Computed values

| compound | case | functional | remark | result |
|---|---|---|---|---|
| (101) face of alpha-cristobalite SiO2 carrying 4.9 hydroxyls per square nanometre as single silanols | Ga atom (in C4H10GaO3; bonded to 2 C, and to O of the surface) of the adsorbed product of the step O-GaEt2* + O3 → O-GaEt(CH2CH2-OOOH)* (earlier: GaEt3 binds at O-H and loses Et as C2H6), coverage 0.61 per nm² | r2SCAN ΔSCF on r2SCAN+rVV10 geometries | not checked against measurements; the product may have lower forms | Ga 2p3/2 core-level shift (CLS) vs. gas-phase TEGa Ga bonded to 3 C 0.14 eV; initial-state part of the Ga 2p3/2 shift (relative to Ga bonded to 3 C in gaseous GaEt3) 0.58 eV; final-state (screening) part of the Ga 2p3/2 shift (relative to Ga bonded to 3 C in gaseous GaEt3) -0.44 eV |
| bare β-Ga2O3(010) | surface Ga atom (bonded to H and 3 O; level with the adsorbate-free surface's top heavy atom) beside reacted SiH(NMe2)3 (split into C4H12N2Si (on Ga and O), H (on Ga) and C2H6N (on Ga)), coverage 0.73 per nm² | PBEsol ΔSCF on r2SCAN+rVV10 geometries | its lab check passed, but had no case like this; the surface is metastable, as it has a lower form; other products may be lower | Ga 2p3/2 binding energy shift relative to the substrate peak -0.84 eV |
| pristine GaN (10-10) facet | surface Ga atom (bonded to 3 N, and to C of the adsorbate; 0.1 Å above the adsorbate-free surface's top heavy atom) beside intact adsorbed AlMe3, coverage 1.01 per nm² | PBEsol ΔSCF on r2SCAN+rVV10 geometries | its lab check passed, but had no case like this; partly dissociated, with a bond stretched by over 18%; at best metastable, as a reacted form is lower | Ga 2p3/2 binding energy shift relative to the substrate peak -0.22 eV |
| pristine GaAs (110) facet | surface Ga atom (bonded to 3 As, and to N of the adsorbate; 0.1 Å above the adsorbate-free surface's top heavy atom) beside the adsorbed product of the step SiH3(NiPr2) → SiH3* + NiPr2*, coverage 0.74 per nm² | HSE06 ΔSCF on r2SCAN+rVV10 geometries | its lab check passed, but had no case like this; the product may have lower forms | Ga 2p3/2 binding energy shift relative to the substrate peak -0.19 eV |
| pristine In0.5Ga0.5As (110) facet | surface Ga atom (bonded to 3 As, and to S of the adsorbate; 0.6 Å below the adsorbate-free surface's top heavy atom) beside intact adsorbed EtSH, coverage 0.69 per nm² | HSE06 ΔSCF on r2SCAN+rVV10 geometries | its lab check passed, but had no case like this; the alloy is an ordered stand-in | Ga 2p3/2 binding energy shift relative to the substrate peak 0.08 eV |
| α-Al2O3 (0001) (hydroxylated, bridging OH: 15.3 nm⁻²) | Ga atom (bonded to 3 N, and to O of the surface) of intact adsorbed Ga(NMe2)3, coverage 0.73 per nm² | HSE06 ΔSCF on r2SCAN+rVV10 geometries | not checked against measurements | core-level Ga 2p3/2 binding-energy shift (relative to Ga bonded to 3 N in gaseous Ga(NMe2)3) -1.08 eV |
| bare Cu(111) surface | Ga atom (in BrGa; bonded to Br, and to 3 Cu of the surface) of reacted GaBr3 (split into BrGa (on Cu) and 2 × Br (on Cu)), coverage 1.14 per nm² | r2SCAN ΔSCF on r2SCAN+rVV10 geometries | not checked against measurements; other products may be lower | XPS chemical shift of Ga 2p3/2 vs. Ga bonded to 3 Br in GaBr3(g) (adsorbate-free surface work function added) -4.04 eV; initial-state Ga 2p3/2 binding energy shift (vs. Ga bound to 3 Br in gaseous GaBr3, work function of the adsorbate-free surface added) -0.85 eV; final-state (FS) term of the Ga 2p3/2 CLS (ref. Ga bound to 3 Br in GaBr3 gas, adsorbate-free surface WF added) -3.19 eV |
| bare amorphous InGaZnO4 substrate | surface Ga atom (bonded to 3 O, and to N of the adsorbate; 2.6 Å below the adsorbate-free surface's top heavy atom) beside the adsorbed product of the step Hf(NMe2)3* → Hf(NMe2)2* + NMe2* (earlier: Hf(NMe2)4 dissociates at its bond to NMe2), coverage 0.86 per nm² | PBEsol ΔSCF on r2SCAN+rVV10 geometries | its lab check passed, but had no case like this; one small patch, and a learned potential made the glass; the product may have lower forms | Ga 2p3/2 binding energy shift relative to the substrate peak 0.25 eV |